DFT results

DFT (PBEsol) run on GeNa2Se4Zn (Pc, monoclinic) finished: VRH shear modulus G = 10.83 GPa, VRH Young's modulus = 27.69 GPa, highest Γ-point phonon frequency of the simulation cell = 290.5 cm-1, ν (Hill average) = 0.278, isotropic aggregate VP = 2.927 km/s, transverse wave speed cT in a polycrystalline solid = 1.622 km/s